1. ordered HgTe0.8Se0.2 (R3m, #160), (10-11) facet: r²SCAN+rVV10 surface energy 0.32 J/m2